Simulation summary

Q: What does HSE06 give for a fluorine-on-oxygen substitution in monoclinic Zn$_{4}$O(AsO$_{4}$)$_{2}$ (P2$_{1}$/c) (Wyckoff position 4e at (0.49, 0.17, 0.01)) (remark: further charges may be stable)?
A: The ε(+/0) − E$_{v}$ is 3.77 eV and the E$_{c}$ − ε(+/0) is 0.04 eV.

Task: estimate the r2SCAN result for palmierite-type strontium orthovanadate(01$\bar{1}$5) (outermost layer O, subsurface 2 O, from the bulk band edges).
Answer: ionisation energy 7.1 eV

Q: What does r2SCAN give for tetragonal CaScS$_{2}$F(1 0 0) (P4/nmm) (outermost layer CaScS$_{2}$F, subsurface CaScS$_{2}$F, from the bulk band edges)?
A: The EA is 6.0 eV.

Q: What does HSE06 give for antisite sulfur on the antimony sublattice in stibnite antimony sulfide (Wyckoff position 4c at (0.03, 0.25, 0.17)) (remark: further charges may be stable)?
A: The ε(+/-) − E$_{v}$ is 0.63 eV and the E$_{c}$ − ε(+/-) is 1.21 eV.